[HSE06, as a correction to r2SCAN] triclinic Sr2P2O7 (P-1), (001) face, against: GaN (remark: from the mean of two faces 0.4 eV apart): HSE06-calculated ionization energy (IE) = 7.06 eV, electron affinity (EA) from the HSE06 hybrid functional = 0.03 eV
[DFT (r2SCAN)] tetragonal Zr2BiO2 (I4/mmm): formation energy = -2.4 eV atom⁻¹
[DFT (r2SCAN)] tetragonal GaCo2Zr2 (P4/mbm): volume = 16 A^3/atom
[DFT (r2SCAN)] Fe3Ir13 (Amm2), neutral Fe vacancy: vacancy-induced change in total magnetic moment = 3.69 μ_B
[DFT (r2SCAN)] tetragonal PbSrCl2F2 (P4mm), (111) face: surface energy per unit area = 0.4 J/m2
[DFT (r2SCAN)] TaNi6Al (P63/mmc), (10-10) surface, no spin: surface energy per unit area = 2.6 J/m2
[DFT (r2SCAN)] tetragonal Ga2BiSe4 (P4/nnc): formation energy = -0.6 eV atom⁻¹
[GW (G₀W₀@r2SCAN)] Ba3AlSb3 (Cmce), start: r²SCAN: computed bandgap = 1.2 eV